{"formula": "α-cristobalite SiO2(101) with 4.9 single silanols per nm²", "case": "band of the Mo-Cl stretch of Cl bonded to Mo (mixed with the skeletal bend at Mo bonded to three Cl and two O; one mode per cell) at the reacting site after the step O-MoCl4* + H2O → O-MoCl3(OH)* + HCl (earlier: MoCl5 binds at O-H and loses Cl as HCl), 1.6 nm² cell", "xc": "rev-vdW-DF2", "remark": "not checked against measurements; the product may have lower forms; less sure, as it couples to atoms that were held", "infrared band strength per cell for out-of-plane polarisation [km/mol]": 40}
{"formula": "otherwise H-terminated Si(110)", "case": "band of the antisymmetric stretch of H bonded to two Si (one mode per cell) at the reacting site after the step Si2H5* → SiH* + SiH4(g) (at two bonded surface atoms (Si-Si2H5 and Si-H)), 1.3 nm² cell", "xc": "DFT (PBEsol)", "remark": "not checked against measurements; the product may have lower forms; rough, from few k-points", "I_IR per cell (in-plane, x + y) [km/mol]": 470}
{"formula": "OH-terminated amorphous Al2O3 (7.2 OH nm⁻²)", "case": "band of the bend of OH bonded to two Al (the highest in wavenumber of 6 such; one mode per cell), 1.1 nm² cell", "xc": "rev-vdW-DF2", "remark": "not checked against measurements; one small patch, and a learned potential made the glass", "infrared band strength per cell for out-of-plane polarisation [km/mol]": 33}
{"formula": "bare W(110)", "case": "band of the in-plane vibration of H bonded to three W (the lower in wavenumber of 2 such; 2 modes per cell) at the reacting site after the step H2 → H* + H* (H2 dissociates at a bond to H), 1.1 nm² cell", "xc": "DFT (PBEsol)", "remark": "not checked against measurements; the product may have lower forms", "infrared band strength per cell for out-of-plane polarisation [km/mol]": 0.1}
{"formula": "β-phase Si3N4 (0001) surface with areal densities of 6.0 NH2/nm² and 6.0 NH/nm²", "case": "band of the antisymmetric Si-C stretch of CH3 bonded to Si (mixed with the rock of CH3 bonded to Si; skeletal bend at Si bonded to two C, Cl and N; one mode per cell) at the reacting site after the step N-H* + SiMe3Cl → N-SiMe2Cl* + CH4, 1.5 nm² cell", "xc": "rev-vdW-DF2", "remark": "not checked against measurements; the product may have lower forms", "infrared band strength per cell for out-of-plane polarisation [km/mol]": 2.1}
{"formula": "hydroxylated monoclinic HfO2(-111), with 2.3 terminal OH and 2.3 bridging OH per nm²", "case": "band of the antisymmetric Hf-O stretch of O bonded to three Hf (mixed with the skeletal bend at Hf bonded to Br and six O; one mode per cell) at the reacting site after the step O-H* + HfBr4 → O-HfBr3* + HBr, 1.3 nm² cell", "xc": "rev-vdW-DF2", "remark": "not checked against measurements; the product may have lower forms", "infrared band strength per cell for out-of-plane polarisation [km/mol]": 89}
{"formula": "fluorinated rutile TiO2(110), with 5.2 terminal F and 5.2 bridging F per nm²", "case": "band of the Ti-F stretch of F bonded to Ti (mixed with the motion of the slab's own bonds; one mode per cell), 1.1 nm² cell", "xc": "rev-vdW-DF2", "remark": "not checked against measurements; one of several forms of this termination", "infrared band strength per cell for out-of-plane polarisation [km/mol]": 330}
{"formula": "AlN(0001) with NH3 on one quarter of the topmost Al atoms and NH2 on all the others", "case": "band of the Al-N stretch of NH2 bonded to Al (mixed with the motion of the slab's own bonds; wag of NH2 bonded to Al; the lower in wavenumber of 2 such; 11 modes per cell), 1.0 nm² cell", "xc": "DFT (PBEsol)", "remark": "not checked against measurements; the slab has an unscreened polarization field; rough, from few k-points", "I_IR per cell (in-plane, x + y) [km/mol]": 350}